{"formula": "reactant complex of the gas-phase ligand exchange MoOF4 + SiH3N(CH3)2 → MoO(N(CH3)2)F3 + SiH3F", "case": "singlet", "xc": "ωB97X-D3(BJ)", "ΔS(298 K, 1 bar) relative to separated reactants [J/(mol K)]": -187.5, "Hirshfeld group charge Q of the atoms originating from the first reactant [e]": -0.11}
{"formula": "wurtzite Al0.67Sc0.33N with substitutional Be on 18.8% of cations, charge-compensated by N vacancies on 6.25% of the N sublattice", "case": "stress-free, one quasi-random Al23Sc16Be9N45 cell, single domain", "xc": "r²SCAN+rVV10", "remark": "not checked against measurements", "piezoelectric tensor element e33 [C m⁻²]": 2.71, "piezoelectric tensor element e31 [C m⁻²]": -0.61, "piezoelectric tensor element e15 [C m⁻²]": -0.08, "substrate-clamped piezoelectric coefficient (e31,f) [C m⁻²]": -2.47}
{"formula": "the reactant complex of the gas-phase ligand exchange Al(CH3)3 + AlI3 → Al(CH3)2I + Al(CH3)I2", "case": "singlet", "xc": "ωB97X-D3(BJ)", "ΔS(298 K, 1 bar) relative to separated reactants [J/(mol K)]": -147.7, "Hirshfeld group charge Q of the atoms originating from the first reactant [e]": 0.30}
{"formula": "dissociative electron attachment to gas-phase SiH(NiPr2) producing SiH⁻ and NiPr2", "xc": "ωB97M-V//ωB97X-D3(BJ)", "remark": "not checked against measurements", "thermodynamic threshold (T = 0 K) [eV]": 2.93}